First-principles data

* cubic MgNY3 (#221): r²SCAN, for the best-conducting or the mean polarisation (remark: above a zero of ε1 at 0.37 eV that is too damped to count) lowest plasmon energy (best-conducting or mean polarization) 7.55 eV
* cubic ordered LiIn0.5Al0.5 (#216): r²SCAN, for the best-conducting or the mean polarisation (remark: above a zero of ε1 at 0.53 eV that is too damped to count) lowest plasmon energy (best-conducting or mean polarization) 12.36 eV
* cubic Hg2Tl3 (#220): r²SCAN, for the best-conducting or the mean polarisation (remark: above a zero of ε1 at 0.17 eV that is too damped to count) lowest plasmon energy (best-conducting or mean polarization) 9.57 eV
* monoclinic Sc5Se6 (#12): r²SCAN, for the best-conducting or the mean polarisation lowest plasmon energy (best-conducting or mean polarization) 1.70 eV
* rhombohedral Al4LiPd2 (#166): r²SCAN, for the best-conducting or the mean polarisation lowest plasmon energy (best-conducting or mean polarization) 2.38 eV
* zeta-dimanganese nitride (#60): r²SCAN, for the best-conducting or the mean polarisation (remark: above a zero of ε1 at 0.31 eV that is too damped to count) lowest plasmon energy (best-conducting or mean polarization) 12.02 eV
* orthorhombic O4Sc3 (#65): r²SCAN, for the best-conducting or the mean polarisation lowest plasmon energy (best-conducting or mean polarization) 2.18 eV
* orthorhombic S4Zr3 (#65): r²SCAN, for the best-conducting or the mean polarisation (remark: above a zero of ε1 at 2.62 eV that is too damped to count) lowest plasmon energy (best-conducting or mean polarization) 20.30 eV
* hexagonal RhSnY (#189): r²SCAN, for the best-conducting or the mean polarisation (remark: above a zero of ε1 at 0.63 eV that is too damped to count) lowest plasmon energy (best-conducting or mean polarization) 14.44 eV
* anti-rutile dititanium nitride: r²SCAN, for the best-conducting or the mean polarisation (remark: above a zero of ε1 at 1.48 eV that is too damped to count) lowest plasmon energy (best-conducting or mean polarization) 9.32 eV
* Sr3Ag8TiNb3O13 (P-1), wavelength: 633, thickness: 10: r²SCAN+rVV10, for the best-conducting or the mean polarisation lowest plasmon energy (best-conducting or mean polarization) 2.13 eV
* tetragonal K2MgSb (#129), wavelength: 555, thickness: 200: PBEsol, for the best-conducting or the mean polarisation lowest plasmon energy (best-conducting or mean polarization) 0.94 eV, interband onset energy (interband ε₂ = 1, best-conducting or average polarisation) 0.89 eV
* rhombohedral InS2Sn (#166): r²SCAN+rVV10, for the best-conducting or the mean polarisation (remark: above a zero of ε1 at 1.00 eV that is too damped to count) lowest plasmon energy (best-conducting or mean polarization) 7.52 eV
* trigonal AgTe2 (#164), wavelength: 633, thickness: 10: r²SCAN+D4, for the best-conducting or the mean polarisation lowest plasmon energy (best-conducting or mean polarization) 7.01 eV
* tetragonal Pt5SbSi (#123): r²SCAN, for the best-conducting or the mean polarisation (remark: above a zero of ε1 at 1.07 eV that is too damped to count) lowest plasmon energy (best-conducting or mean polarization) 21.98 eV
* cubic LiPd2Sn (#225): r²SCAN, for the best-conducting or the mean polarisation (remark: above a zero of ε1 at 2.94 eV that is too damped to count) lowest plasmon energy (best-conducting or mean polarization) 12.49 eV
* tetragonal N5Nb4 (#87): r²SCAN, for the best-conducting or the mean polarisation (remark: above a zero of ε1 at 2.67 eV that is too damped to count) lowest plasmon energy (best-conducting or mean polarization) 15.49 eV
* Sr4TlPb3 (Im-3m): r²SCAN, for the best-conducting or the mean polarisation lowest plasmon energy (best-conducting or mean polarization) 11.11 eV
* rhombohedral Au3Cs (#166): r²SCAN, for the best-conducting or the mean polarisation (remark: above a zero of ε1 at 4.52 eV that is too damped to count) lowest plasmon energy (best-conducting or mean polarization) 5.98 eV
* Ca2Zn17 (R-3m): r²SCAN, for the best-conducting or the mean polarisation lowest plasmon energy (best-conducting or mean polarization) 12.00 eV
* AgSb2As (P4mm): r²SCAN, for the best-conducting or the mean polarisation lowest plasmon energy (best-conducting or mean polarization) 15.49 eV
* monoclinic NdScTe6 (#6): r²SCAN+rVV10, for the best-conducting or the mean polarisation (remark: above a zero of ε1 at 1.74 eV that is too damped to count) lowest plasmon energy (best-conducting or mean polarization) 16.45 eV
* cubic Mg8Pd9Sn8 (#216): r²SCAN, for the best-conducting or the mean polarisation lowest plasmon energy (best-conducting or mean polarization) 2.71 eV
* tetragonal AlAs3Pt7Sr2 (#119): r²SCAN, for the best-conducting or the mean polarisation (remark: above a zero of ε1 at 1.33 eV that is too damped to count) lowest plasmon energy (best-conducting or mean polarization) 15.16 eV